Calculated properties

Task: estimate the PBEsol result for a nickel dopant on a ruthenium site (next to 2 Al, 2 Rh, 4 Ru and 6 Ti) in Ti2Ru3RhAl2 [Pmm2] (on 1 of 12 sublattice sites).
Answer: substitutional energy 0.4 eV

Q: What does PBEsol give for an antimony dopant on an iridium site in NbIr [P4/mmm] (on 1 of 16 sublattice sites) (remark: doubtful)?
A: The substitutional energy is 0.5 eV.

Task: estimate the MACE-MPA-0 (machine-learned potential) result for a palladium dopant on a cobalt site (next to 6 Co, 1 Mg and 7 Ti) in MgTi3Co4 [R-3m] (on 1 of 16 sublattice sites).
Answer: substitutional energy -0.1 eV

Task: estimate the r2SCAN+SOC result for Pb substituting for Sn (site 1 of 3) in Zn3Al2Sn3N8 [Pm] (1 in 6) (remark: doubtful: it includes the strain energy of another functional's geometry).
Answer: substitutional energy 2.0 eV

Task: estimate the PBEsol result for a boron dopant on a silicon site in SnGe3Si2N8 [R-3m] (on 1 of 4 sublattice sites).
Answer: substitutional energy 3.3 eV

Task: estimate the r2SCAN result for an indium dopant on an iridium site (13-fold site) in Ir3Si [I4/mcm] (on 1 of 24 sublattice sites).
Answer: substitutional energy 1.2 eV

Task: estimate the HSE06 result for an antimony dopant on a phosphorus site (next to 4 In) in In7AlP2As6 [Pmm2] (on 1 of 4 sublattice sites) (remark: doubtful: it includes the strain energy of another functional's geometry).
Answer: substitutional energy 0.5 eV

Task: estimate the r2SCAN result for a zinc dopant on a gallium site (next to 4 As) in In2Ga2As3Sb [Pmm2] (on 1 of 8 sublattice sites) (remark: doubtful).
Answer: substitutional energy 0.4 eV